Computed values

| compound | space group | case | functional | remark | result |
|---|---|---|---|---|---|
| In2GaSb3 | No. 156 | under biaxial strain of +3% in the (0001) plane | LDA | - | mean atomic volume 33.1 Å³/atom |
| YAlO3 | No. 167 | - | PET-OMat-S (machine-learned potential) | without LO-TO splitting | highest optical phonon frequency at Γ 739 cm⁻¹ |
| WZ AlAs | - | keeping the GaAs lattice | LAK | - | lowest Γ-point phonon frequency excluding acoustic modes (imaginary reported as negative) 85.95 cm⁻¹ |
| Zn4VN4 | No. 215 | - | PBEsol | - | mean atomic volume 11.5 Å³/atom |